Calculated properties

- orthorhombic nickel monosilicide (space group Pmmn, No. 59), (010) facet, 16.4 Å film: r²SCAN density of states within about 0.2 eV of the Fermi level 0.288 states/eV per atom